First-principles data

crystal & space group & method & result \\
\hline
AlB2-type NbB2 & P6/mmm & PBEsol & density of states within about 0.2 eV of the Fermi level 0.330 states/eV per atom; mean Fermi velocity 8.349 10⁵ m/s \\
intermetallic Fe2CoNi & Fm-3m & rVV10 & computed band gap 0.00 eV \\